Simulation summary

Task: estimate the HSE06 result for W_Ga with added H near the a-Al₂O₃/a-InGaZnO₄ interface (depth in a-InGaZnO₄ = 0.5 Å, relative to interface 1) (remark: one site in one model; includes a wider rearrangement of the stack; not checked against measurements).
Answer: binding energy (positive if bound) relative to a free H atom (charge +2 before and after) 2.31 eV